Calculated properties

- InAl2As3 (P3m1): WC volume 24.6 Å³ per atom
- ScGe2InTe5 (P3m1): LDA volume 27.6 Å³ per atom
- PbSiBi2 (R3m): LAK (remark: doubtful: it includes the strain energy of another functional's geometry) formation energy 0.42 eV per atom
- CaCdGeP2 (P6_3mc), +2% uniaxial strain along [11-20]: SevenNet-l3i5 (machine-learned potential) (remark: without LO-TO splitting) highest zone-center phonon frequency 264 cm⁻¹